Simulation summary

BSE on r²SCAN run on Cs₂TiCl₆ [Fm3̄m, no. 225] finished: linear dichroism at the Cl 1s absorption edge = 0.00 Mb, redshift of the first chlorine K-edge peak from the conduction band onset by the Bethe-Salpeter equation = 2.4 eV
r2SCAN run on PrAgAs2 [Pnma] finished: E_f = -0.90 eV atom⁻¹